First-principles data

Q: What does r2SCAN+rVV10 give for YSn2Bi in P4/mmm, tetragonal?
A: The unscreened plasma frequency is 6.30 eV, the root-mean-square Fermi velocity is 9.68 ×10⁵ m/s, the ρ_0λ product is 12.8 ×10⁻¹⁶ Ω m², the smallest intraband plasma frequency is 5.44 eV, the highest plasma frequency ω_p in any direction is 7.73 eV and the ρ × λ (best axis) is 9.32 ×10⁻¹⁶ Ω m².

Q: What does r2SCAN+rVV10 give for FrGdCuS3 in Cmcm, orthorhombic?
A: The volume is 27.1 Å³/atom.

Q: What does DFT-r2SCAN give for MnSn2 in I4/mcm, tetragonal?
A: The logarithmic volume derivative of the magnetic moment is 0.83 and the hydrostatic bulk modulus is 56.4 GPa.

Q: What does r2SCAN+rVV10 give for Ca(NH3)(H5BN)2 in P2_1/c, monoclinic?
A: The K_0 is 16 GPa.

Task: estimate the DFT-r2SCAN result for Y2MoO3(SeO3)3 in P-1, triclinic.
Answer: second-order elastic constant C11 160 GPa, second-order elastic constant C12 55.8 GPa, second-order elastic constant C13 40.3 GPa, second-order elastic constant C22 178 GPa, second-order elastic constant C23 32.7 GPa and second-order elastic constant C33 155 GPa

Q: What does r2SCAN+rVV10 give for C10H14B2Cl4CuN2O4 in P-1?
A: The energy separation between the spin-up and spin-down valence band maxima is 0.01 eV and the CBM offset between the two spin channels is 0.82 eV.

Q: What does r2SCAN+rVV10 give for C8H24Br3N4O4Pd in C2, monoclinic?
A: The 2p-projected electron count per C site in the occupied bands is 2.7, the DOS-weighted average of E − E_F over occupied C 2p states is -6.11 eV, the 2p-projected electron count per O site in the occupied bands is 4.7, the DOS-weighted average of E − E_F over occupied O 2p states is -4.28 eV, the 4p-projected electron count per Br site in the occupied bands is 5.6 and the DOS-weighted average of E − E_F over occupied Br 4p states is -2.14 eV.

Q: What does DFT-r2SCAN give for Ti2NiIr2CuAl2 in P-4m2, tetragonal?
A: The NN Ir–Al separation is 2.61 Å, the NN Ni–Al separation is 2.61 Å, the NN Ti–Ir separation is 2.61 Å, the NN Ti–Ni separation is 2.61 Å and the NN Cu–Al separation is 2.62 Å.